Compound & Symmetry & Method & Remark & E$_{form}$ [eV per atom] \\
\hline
CoCu & R-3m, no. 166 & optB88-vdW & doubtful: it includes the strain energy of another functional's geometry & 0.14 \\
BiAlO$_3$ & R3m, no. 160 & DFT (LDA) & - & -2.48 \\